- ReCo3Ge5Te3 (Pc): r²SCAN enthalpy of formation 0.03 eV per atom